Calculated properties

Compound & System & Method & Remark & Energy of the transition state with respect to the neutral dangling bond plus free HCl [eV] \\
\hline
Si dangling bond (three O back bonds) near the interface of SiO$_2$ with the polar faces of 4H-SiC & 4.6 Å into the amorphous SiO2 from interface 1, the Si face, (0001), of 4H-SiC against SiO2, total charge 0, reaction: Si• + HCl → Si-Cl + H & hybrid DFT (HSE06) & one path at one site in one model; a higher saddle may be missing; not checked against measurements & 0.62 \\
a Si dangling bond (backed by two O and one Si) near the interface of SiO2 on Si(001) (model 2) & 0.9 Å into the amorphous SiO2 from interface 1, total charge 0, reaction: Si• + HCl → Si-Cl + H & RPBE & one path at one site in one model; a route with other bond changes is lower; not checked against measurements & 1.08 \\
unsaturated Si bond (backing atoms Ge, Ge, Si) in the vicinity of the boundary between HfO$_2$/SiO$_2$ and Si$_{0.75}$Ge$_{0.25}$(001) constrained to the Si in-plane lattice parameter & 0.6 Å into the Si0.75Ge0.25 from interface 4, the lower (001) face of Si0.75Ge0.25 against SiO2, total charge 0, reaction: Si• + HCl → Si-Cl + H & DFT (r2SCAN) & one path at one site in one model; a route with other bond changes is lower; the released atom ends up bonded, not free; not checked against measurements & 1.51 \\